## ordered W0.5Mo0.5Se0.5Te1.5, ultrathin sheet
r2SCAN results
remark: doubtful
EA: 4.02 eV

## (010)-oriented ordered In0.2Ga0.8As0.8Sb0.2 surface [Cm, #8], 6.2 Å thin film
LDA results
EA: 4.75 eV

## (110)-oriented Fr2RbLuF6 surface [Fm-3m, #225], 10.2 Å thin film
vdW-DF2 results
EA: 2.72 eV

## Pb3S2Se [P21/m], (010) surface, 9.0 Å film
r2SCAN results
remark: doubtful: the cells may differ in a second way, such as a distortion that only some of them made, so their differences needn't come from the stated change
EA: 3.41 eV

## NiWO4 [P21/c], (001) surface, 10.0 Å film
HSEsol results
EA: 4.87 eV

## (010)-oriented MgCdHgS3 surface [Imm2, #44], 10.3 Å thin film
LDA results
EA: 4.73 eV

## (110)-oriented BaAgAsTe3 surface [P2_1/m, #11], 11.6 Å thin film
r2SCAN results
EA: 3.17 eV

## (110)-oriented TiSnS2Se2 surface [Imm2, #44], 15.3 Å thin film
MVS results
EA: 5.64 eV

## (11-20)-oriented BaSbAsO6 surface [P312, #149], 5.1 Å thin film
r²SCAN+rVV10 results
EA: 4.07 eV

## SnZnSe2 [P63mc], sheet, 1 layer
r2SCAN results
remark: doubtful
EA: 4.90 eV

## (110)-oriented beta-BaZrF6 surface, 12.6 Å thin film
r2SCAN results
EA: 1.88 eV

## Sn2HfF8 [C2/m, #12], ultrathin sheet, number of layers: 1
HSE06 results
EA: 1.40 eV